DFT results

At the r²SCAN+rVV10 level, SbS2 (space group P-3m1, trigonal) shows a volume per atom of 23.5 Å3/atom.
According to Boltzmann equation in r²SCAN, Ca2TaNbO4F2 (space group Pma2, orthorhombic) (temperature: 300) has a mode-averaged phonon linewidth normalized by frequency at 300 K with the r2SCAN meta-GGA of 0.9 % and a r2SCAN BTE coherent share of κ_lat at 300 K of 5.35 %.
According to r2SCAN, SrTa4O8 (space group R3m, rhombohedral) has a calculated E_gap of 0.00 eV.
At the r2SCAN level, Zr4O5N2 (space group Cc) shows a crystal density of 5.91 g/cm^3, an energy relative to competing phases of 25 meV atom⁻¹ and an atomization energy per atom of 7.34 eV/atom.
At the HSE06 level, Zn2InSbO6 (space group R3, rhombohedral) shows a calculated E_gap of 3.12 eV.
According to r2SCAN, NaAl3 (space group R-3m) has a crystal density of 2.14 g/cm^3, an atomization energy per atom of 2.92 eV/atom and a N(EF) of 0.354 per eV per atom.
According to r2SCAN, the (1 0 0) facet of HfBeGa2 (space group P4/mmm, tetragonal) has a specific surface energy of 1.59 J m⁻².
According to phonons alone in r²SCAN, at 300 K, Zr2N (space group P42/mnm, tetragonal) (spin-orbit: if heavy) has a phonon-limited electrical resistivity at 300 K (r2SCAN, including any spin-orbit correction) of 27.26 uOhm cm and an electron λ_mfp (300 K, r2SCAN, any SOC correction applied) of 5.8 nm.
According to strained cells' stresses (r²SCAN), NaHg2InTe4 (space group I-4, tetragonal) (temperature: 600, bands: hse06, carriers: holes, doping: 19) has a P-wave modulus (AMSET input) of 43 GPa.
At the r2SCAN level, InGeS3 (space group P-31m, trigonal) shows a high-frequency dielectric constant ε∞ (r2SCAN) of 6.58.
At the r2SCAN level, ScZrPt6 (space group Fm-3m) shows a formation enthalpy of -1.13 eV/atom.
According to HSE06, Bi3InTa4O16 (space group P1, triclinic) has a magnetic moment of 0.00 μB per atom.
According to r2SCAN, the (10-12) facet of Tc5Si3 (space group P63/mcm, hexagonal) has a specific surface energy of 2.23 J m⁻².
At the r2SCAN level, Na3LiBe2F8 (space group C2/m, monoclinic) shows a crystal density of 2.70 g/cm^3 and an atomization energy per atom of 4.65 eV/atom.
At the r²SCAN+U level, NaBiFeNbO6 (space group R3, rhombohedral) shows a modulus of rigidity (G) of 57 GPa and an elastic modulus (E) of 144 GPa.
According to r²SCAN+rVV10, In4WO5 (space group I4/m, tetragonal) has a max. atomic moment of 0.24 μB, a volume magnetization μ0M of 0.00 T, a magnitude of the spin polarisation P at the Fermi energy of 0.00 % and a ferromagnetic stabilization energy relative to the lowest competing magnetic order of -22 meV per magnetic atom.